DFT results

Within the Hubbard-I limit (on PBEsol, with multiplets scaled as the lanthanides' are), tetragonal USbS (P4/nmm) is found to have a valency of the f-element ion within the Hubbard-I approximation of 3 and a Hubbard-I excitation energy for fⁿ → fⁿ⁺¹ + valence-band hole of 4.7 eV.